r²SCANh gives Rb2PtGeTe4 (I4/mcm) a formation energy from the elements of -0.73 eV per atom.
DFT-r2SCAN gives Gd₂LuMg₂Si₃O₁₁N (#82) a bulk elastic modulus of 169 GPa.